(110)-oriented intermetallic ScZr4In5 surface (space group P4/mmm), thickness t = 8.8 Å by r2SCAN meta-GGA => specific surface energy 1.3 J/m^2